First-principles data

Within rev-vdW-DF2, an ordered monolayer of the phosphonic acid C6H6F9O3P (R-PO(OH)2 → RPO3H* + ½ H2, R = 1H,1H,2H,2H-perfluorohexyl) on bare Cu(100) substrate (1-molecule cell, 3.16 molecules/nm²) (remark: not checked against measurements) is found to have a grafting energy per molecule from the vapour onto the ungrafted surface (favourable when negative) of -1.86 eV, an area-normalized reaction energy with respect to the uncoated substrate and the vapor (negative values favorable) of -5.9 eV/nm² and a work function of the unfunctionalized surface of 4.81 eV. An ordered monolayer of the phosphonic acid C11H25O3P (R-PO(OH)2 → RPO3H* + H*, R = undecyl, H* on a surface anion) on bare w-ZnO(101̄0) (2-molecule cell, 2.39 molecules/nm²) was studied in rev-vdW-DF2 (remark: not checked against measurements; protons moved, so the layer isn't quite the equation's product), where its grafting energy per molecule from the vapour onto the ungrafted surface (favourable when negative) equals -3.98 eV and its area-normalized reaction energy with respect to the uncoated substrate and the vapor (negative values favorable) equals -9.5 eV/nm². An ordered monolayer of the alkene C6H12 (Ge-H* + R-CH=CH2 → Ge-CH2CH2R*, R = butyl) on H/Ge(111) (1 ML, on-top sites) (2-molecule cell, 4.81 molecules/nm²) was studied in r2SCAN+rVV10 on rev-vdW-DF2 geometries (remark: not checked against measurements), where its grafting energy per molecule from the vapour onto the ungrafted surface (favourable when negative) equals -1.72 eV. An ordered monolayer of the phosphonic acid C6H7O3P (R-PO(OH)2 → RPO3H* + ½ H2, R = phenyl) on adsorbate-free RuAl(110) (2-molecule cell, 3.99 molecules/nm²) was studied in rev-vdW-DF2 (remark: not checked against measurements; r2SCAN+rVV10's magnetism here may be an artefact), where its grafting energy per molecule from the vapour onto the ungrafted surface (favourable when negative) equals -2.30 eV, its area-normalized reaction energy with respect to the uncoated substrate and the vapor (negative values favorable) equals -9.2 eV/nm² and its work function of the unfunctionalized surface equals 4.95 eV. An ordered monolayer of the phosphonic acid C10H6F17O3P (R-PO(OH)2 → RPO3H* + H*, R = 1H,1H,2H,2H-perfluorodecyl, H* on a surface anion) on bare rutile TiO2(110) (2.61 molecules per nm², 1 per cell) was studied in r2SCAN+rVV10 on rev-vdW-DF2 geometries (remark: not checked against measurements; sensitive to the slab's thickness), where its grafting energy per molecule from the vapour onto the ungrafted surface (favourable when negative) equals -3.66 eV. Within r2SCAN+rVV10 on rev-vdW-DF2 geometries, an ordered monolayer of the sulfonic acid C4H10O3S (R-SO3H → RSO3* + H*, R = butyl, H* on a surface anion) on adsorbate-free GaN(101̄0) (2-molecule cell, 2.43 molecules/nm²) (remark: not checked against measurements) is found to have a grafting energy per molecule from the vapour onto the ungrafted surface (favourable when negative) of -4.39 eV. An ordered monolayer of the thiol C8H18S (R-SH → RS* + H*, R = octyl, H* on a surface anion) on bare rutile GeO2(110) (4.2 molecules per nm², 3 per cell) was studied in rev-vdW-DF2 (remark: not checked against measurements; sensitive to the slab's thickness; not every molecule is bonded to the surface; protons moved, so the layer isn't quite the equation's product), where its grafting energy per molecule from the vapour onto the ungrafted surface (favourable when negative) equals -1.72 eV and its area-normalized reaction energy with respect to the uncoated substrate and the vapor (negative values favorable) equals -7.2 eV/nm². Within BEEF-vdW on rev-vdW-DF2 geometries, an ordered monolayer of the carboxylic acid C7H6O2 (R-COOH → RCOO* + ½ H2, R = phenyl) on bare Pd(111) (4.36 molecules per nm², 2 per cell) (remark: not checked against measurements; r2SCAN+rVV10's magnetism here may be an artefact) is found to have a grafting energy per molecule from the vapour onto the ungrafted surface (favourable when negative) of -0.19 eV and a work function of the unfunctionalized surface of 5.48 eV. An ordered monolayer of the carboxylic acid C5H10O2 (R-COOH → RCOO* + H*, R = butyl, H* on a surface anion) on bare α-Al2O3(1-102) (4.11 molecules per nm², 1 per cell) was studied in r2SCAN+rVV10 on rev-vdW-DF2 geometries (remark: not checked against measurements), where its grafting energy per molecule from the vapour onto the ungrafted surface (favourable when negative) equals -3.48 eV. Within r2SCAN+rVV10 on rev-vdW-DF2 geometries, an ordered monolayer of the carboxylic acid C9H18O2 (R-COOH → RCOO* + ½ H2, R = octyl) on bare CoSi2(111), ending in a Si-Co-Si trilayer (2-molecule cell, 5.47 molecules/nm²) (remark: not checked against measurements; includes a rearrangement of the surface) is found to have a grafting energy per molecule from the vapour onto the ungrafted surface (favourable when negative) of -1.35 eV. Within optB88-vdW on rev-vdW-DF2 geometries, an ordered monolayer of the aminosilane C10H17NSi (O-H* + R-SiMe2(NMe2) → O-SiMe2R* + HNMe2, R = phenyl) on Si(111), with one OH on each top Si atom (2-molecule cell, 3.13 molecules/nm²) (remark: not checked against measurements; includes a rearrangement of the surface) is found to have a grafting energy per molecule from the vapour onto the ungrafted surface (favourable when negative) of -0.88 eV. An ordered monolayer of the amine C18H39N (R-NH2 → RNH2*, R = octadecyl) on bare Re(0001) substrate (2-molecule cell, 4.36 molecules/nm²) was studied in BEEF-vdW on rev-vdW-DF2 geometries (remark: not checked against measurements), where its grafting energy per molecule from the vapour onto the ungrafted surface (favourable when negative) equals -1.71 eV and its work function of the unfunctionalized surface equals 5.23 eV. An ordered monolayer of the thiol C8H18S (R-SH → RS* + ½ H2, R = octyl) on adsorbate-free TiC(100) (2-molecule cell, 4.29 molecules/nm²) was studied in BEEF-vdW on rev-vdW-DF2 geometries (remark: not checked against measurements), where its grafting energy per molecule from the vapour onto the ungrafted surface (favourable when negative) equals -0.73 eV and its work function of the unfunctionalized surface equals 4.65 eV. An ordered monolayer of the phosphonic acid C12H27O3P (R-PO(OH)2 → RPO3H* + ½ H2, R = dodecyl) on bare Pt(111) substrate (2-molecule cell, 4.28 molecules/nm²) was studied in BEEF-vdW on rev-vdW-DF2 geometries (remark: not checked against measurements), where its grafting energy per molecule from the vapour onto the ungrafted surface (favourable when negative) equals -0.93 eV and its work function of the unfunctionalized surface equals 5.92 eV. An ordered monolayer of the silanetriol C10H7F17O3Si (O-H* + R-Si(OH)3 → O-Si(OH)2R* + H2O, R = 1H,1H,2H,2H-perfluorodecyl) on hydroxylated monoclinic ZrO₂(1̄11) with 4.5 bridging OH per nm² (1-molecule cell, 2.25 molecules/nm²) was studied in rev-vdW-DF2 (remark: not checked against measurements; the silanes aren't cross-linked; protons moved, so the layer isn't quite the equation's product; includes a rearrangement of the surface), where its grafting energy per molecule from the vapour onto the ungrafted surface (favourable when negative) equals -2.18 eV and its area-normalized reaction energy with respect to the uncoated substrate and the vapor (negative values favorable) equals -4.9 eV/nm². Within rev-vdW-DF2, an ordered monolayer of the carboxylic acid C7H5F9O2 (R-COOH → RCOO* + ½ H2, R = 1H,1H,2H,2H-perfluorohexyl) on bare Ag(111) substrate (1-molecule cell, 3.47 molecules/nm²) (remark: not checked against measurements) is found to have a grafting energy per molecule from the vapour onto the ungrafted surface (favourable when negative) of -0.65 eV, an area-normalized reaction energy with respect to the uncoated substrate and the vapor (negative values favorable) of -2.3 eV/nm² and a work function of the unfunctionalized surface of 4.76 eV. An ordered monolayer of C6H6O (R-OH → RO* + H*, R = phenyl, H* on a surface anion) on adsorbate-free AlN(101̄0) (1-molecule cell, 3.24 molecules/nm²) was studied in optB88-vdW on rev-vdW-DF2 geometries (remark: not checked against measurements), where its grafting energy per molecule from the vapour onto the ungrafted surface (favourable when negative) equals -4.10 eV. An ordered monolayer of the thiol C8H18S (R-SH → RS* + ½ H2, R = octyl) on clean θ-TaN(0001) slab terminated in Ta (1-molecule cell, 4.48 molecules/nm²) was studied in rev-vdW-DF2 (remark: not checked against measurements; the uncoated surface has a lower, rebuilt form), where its grafting energy per molecule from the vapour onto the ungrafted surface (favourable when negative) equals -3.57 eV and its area-normalized reaction energy with respect to the uncoated substrate and the vapor (negative values favorable) equals -16.0 eV/nm². Within optB88-vdW on rev-vdW-DF2 geometries, an ordered monolayer of the silanetriol C4H12O3Si (O-H* + R-Si(OH)3 → O-Si(OH)2R* + H2O, R = butyl) on 4H-SiC(0001), with one OH on each top Si atom (4.07 molecules per nm², 1 per cell) (remark: not checked against measurements; on the hexagonally stacked one of this polytype's two terraces; the silanes aren't cross-linked) is found to have a grafting energy per molecule from the vapour onto the ungrafted surface (favourable when negative) of -0.87 eV. An ordered monolayer of the phosphonic acid C6H2F5O3P (R-PO(OH)2 → RPO3H* + ½ H2, R = pentafluorophenyl) on bare Au(111) (2.75 molecules per nm², 1 per cell) was studied in optB88-vdW on rev-vdW-DF2 geometries (remark: not checked against measurements; without the herringbone reconstruction), where its grafting energy per molecule from the vapour onto the ungrafted surface (favourable when negative) equals -0.84 eV. An ordered monolayer of the phosphonic acid C4H11O3P (R-PO(OH)2 → RPO3H* + ½ H2, R = butyl) on bare NiAl(110) (3.46 molecules per nm², 2 per cell) was studied in r2SCAN+rVV10 on rev-vdW-DF2 geometries (remark: not checked against measurements), where its grafting energy per molecule from the vapour onto the ungrafted surface (favourable when negative) equals -2.59 eV and its work function of the unfunctionalized surface equals 4.88 eV. An ordered monolayer of the thiol C8H18S (R-SH → RS* + ½ H2, R = octyl) on bare Ru(10-10) (4.36 molecules per nm², 1 per cell) was studied in BEEF-vdW on rev-vdW-DF2 geometries (remark: not checked against measurements), where its grafting energy per molecule from the vapour onto the ungrafted surface (favourable when negative) equals -2.47 eV and its work function of the unfunctionalized surface equals 4.96 eV. An ordered monolayer of the thiol C18H38S (R-SH → RS* + ½ H2, R = octadecyl) on bare Al(111) substrate (1-molecule cell, 4.84 molecules/nm²) was studied in BEEF-vdW on rev-vdW-DF2 geometries (remark: not checked against measurements; a thicker slab binds a little more weakly), where its grafting energy per molecule from the vapour onto the ungrafted surface (favourable when negative) equals -1.94 eV. An ordered monolayer of the phosphonic acid C12H11O3P (R-PO(OH)2 → RPO3H* + ½ H2, R = biphenyl-4-yl) on bare Ta(110) substrate (2-molecule cell, 4.35 molecules/nm²) was studied in r2SCAN+rVV10 on rev-vdW-DF2 geometries (remark: not checked against measurements), where its grafting energy per molecule from the vapour onto the ungrafted surface (favourable when negative) equals -3.79 eV and its work function of the unfunctionalized surface equals 5.00 eV. Within rev-vdW-DF2, an ordered monolayer of the carboxylic acid C11H5F17O2 (R-COOH → RCOO* + ½ H2, R = 1H,1H,2H,2H-perfluorodecyl) on bare Ir(111) (2.24 molecules per nm², 1 per cell) (remark: not checked against measurements; a thicker slab probably binds a little more strongly) is found to have a grafting energy per molecule from the vapour onto the ungrafted surface (favourable when negative) of -1.27 eV and an area-normalized reaction energy with respect to the uncoated substrate and the vapor (negative values favorable) of -2.9 eV/nm². An ordered monolayer of the phosphonic acid C12H27O3P (R-PO(OH)2 → RPO3* + H2, R = dodecyl) on bare Ni(111) substrate (1-molecule cell, 3.21 molecules/nm²) was studied in BEEF-vdW on rev-vdW-DF2 geometries (remark: not checked against measurements), where its grafting energy per molecule from the vapour onto the ungrafted surface (favourable when negative) equals -1.05 eV and its work function of the unfunctionalized surface equals 5.28 eV. Within BEEF-vdW on rev-vdW-DF2 geometries, an ordered monolayer of the phosphonic acid C12H27O3P (R-PO(OH)2 → RPO3H* + H*, R = dodecyl, H* on a surface anion) on bare tetragonal SrTiO3(001), SrO-ended (3.3 molecules per nm², 1 per cell) (remark: not checked against measurements; protons moved, so the layer isn't quite the equation's product; includes a rearrangement of the surface) is found to have a grafting energy per molecule from the vapour onto the ungrafted surface (favourable when negative) of -3.79 eV. An ordered monolayer of the amine C10H6F17N (R-NH2 → RNH2*, R = 1H,1H,2H,2H-perfluorodecyl) on adsorbate-free MgO(100) (1-molecule cell, 2.84 molecules/nm²) was studied in r2SCAN+rVV10 on rev-vdW-DF2 geometries (remark: not checked against measurements), where its grafting energy per molecule from the vapour onto the ungrafted surface (favourable when negative) equals -1.64 eV. Within BEEF-vdW on rev-vdW-DF2 geometries, an ordered monolayer of the silanetriol C12H28O3Si (O-H* + R-Si(OH)3 → O-Si(OH)2R* + H2O, R = dodecyl) on hydroxylated monoclinic HfO2(001), with 7.6 bridging OH per nm² (3.79 molecules per nm², 1 per cell) (remark: not checked against measurements; the silanes aren't cross-linked) is found to have a grafting energy per molecule from the vapour onto the ungrafted surface (favourable when negative) of -1.34 eV. An ordered monolayer of the thiol C18H38S (R-SH → RS* + ½ H2, R = octadecyl) on bare Ti(0001) (3.85 molecules per nm², 2 per cell) was studied in r2SCAN+rVV10 on rev-vdW-DF2 geometries (remark: not checked against measurements; r2SCAN+rVV10's magnetism here may be an artefact; without spin, though the layer may be magnetic), where its grafting energy per molecule from the vapour onto the ungrafted surface (favourable when negative) equals -4.61 eV. Within r2SCAN+rVV10 on rev-vdW-DF2 geometries, an ordered monolayer of the alkyne C12H5F17 (R-C≡CH → RCC* + ½ H2, R = 1H,1H,2H,2H-perfluorodecyl) on adsorbate-free TiN(100) (1-molecule cell, 2.8 molecules/nm²) (remark: not checked against measurements) is found to have a grafting energy per molecule from the vapour onto the ungrafted surface (favourable when negative) of -1.28 eV and a work function of the unfunctionalized surface of 2.79 eV. Within rev-vdW-DF2, an ordered monolayer of the alcohol C8H18O (R-OH → RO* + H*, R = octyl, H* on a surface anion) on rutile SnO₂, clean (110) surface (2-molecule cell, 3.11 molecules/nm²) (remark: not checked against measurements; sensitive to the slab's thickness) is found to have a grafting energy per molecule from the vapour onto the ungrafted surface (favourable when negative) of -2.26 eV and an area-normalized reaction energy with respect to the uncoated substrate and the vapor (negative values favorable) of -7.0 eV/nm².